PET-OMat-S (machine-learned potential) predicts that Co7Al2 in P-3m1 has a lowest Γ-point phonon frequency excluding acoustic modes (imaginary reported as negative) of 117.4 cm-1.
PBEsol gives Ti6Al2O in Fm-3m a cell volume per atom of 14.7 Å^3/atom.
PBEsol gives cubic LaFeO3 in Pm-3m (remark: doubtful) a lowest Γ-point phonon frequency excluding acoustic modes (imaginary reported as negative) of 113.3 cm-1.
rSCAN predicts that GeSi3C3Sn in Pm has a density of electronic states g(E) within roughly 0.2 eV on either side of the Fermi level of 0.051 states/eV per atom.
HSE06 predicts that CaRuO4 in I41/a (+0.5% biaxial strain in the (001) plane) has an out-of-plane strain ε⊥ for the (001) orientation of -0.412 %.
HSE06 gives Co2NiZnN in P4/mmm a net magnetization of 0.63 μB/atom.
PET-MAD-S 1.6+D3(BJ) (machine-learned potential) gives Rb4SSe in P4/mmm (+1% biaxial strain in the (001) plane) a cell volume per atom of 40.5 Å^3/atom.
PBEsol predicts that HfCuIn in P63/mmc has a K0 of 122 GPa.
SevenNet-0 (machine-learned potential) predicts that Sr2Co6AlGa3 in P-6m2 has a cell volume per atom of 16.0 Å^3/atom.
r²SCAN+D3(BJ) gives InGa2Te2Se in Cm a lowest Γ-point phonon frequency excluding acoustic modes (imaginary reported as negative) of 36.25 cm-1.
MS2 predicts that Au3Cu in Pm-3m (+2.4% shear strain between [110] and [001]) (remark: doubtful: the k-mesh, or the interpolation on it, may be too coarse) has a density of electronic states g(E) within roughly 0.2 eV on either side of the Fermi level of 0.302 states/eV per atom and an average electron speed at the Fermi level of 8.567 10⁵ m/s.
LDA predicts that Zn3Si in Cmmm has a calculated VBM–CBM gap of 0.00 eV.
SevenNet-0 (machine-learned potential) predicts that ε-Ti2N in P42/mnm has a lowest Γ-point phonon frequency excluding acoustic modes (imaginary reported as negative) of 102.0 cm-1.
r²SCAN gives La2Ni2Zn in Immm a ρ(300 K) of 79.6 uOhm cm.
PET-OMat-S (machine-learned potential) gives MnOsAl in P4/nmm (+2% [100] uniaxial strain, lateral dimensions fixed) an E_strained − E_unstrained of 6.055 meV atom⁻¹ and a uniaxial tensile stress (negative in compression) of 7.248 GPa.
HSE06 gives ordered In0.2Ga0.8P in R3m (uniaxial [0001] strain of -1%) a calculated direct gap Eg,dir of 1.966 eV.